Computed values

With ωB97M-V/SMD//B3LYP-D4 with 12 explicit outer waters, we obtain for the aqueous equilibrium [MoO3(OH)]⁻ + C2H4O3 ⇌ [MoO2(C2H2O3)(OH)(H2O)]⁻ (ligand, in any protonation state: glycolate) (remark: not checked against measurements, and ωB97M-V/SMD's mean absolute error on binding constants is 1.8 log units) a logarithm of the equilibrium constant (log_10 K) at 25 °C of 5.7 and a ΔG° of reaction at 25 °C of -32.5 kJ mol⁻¹.

With ωB97M-V/SMD//B3LYP-D4 with no outer waters, we obtain for the aqueous equilibrium [B(OH)4]⁻ + C3H4O4 ⇌ [B(C3H2O4)(OH)2]⁻ + 2 H2O (ligand, in any protonation state: malonate) (remark: not checked against measurements, and ωB97M-V/SMD's mean absolute error on binding constants is 8.1 log units) a logarithm of the equilibrium constant (log_10 K) at 25 °C of 11.7 and a ΔG° of reaction at 25 °C of -66.8 kJ mol⁻¹.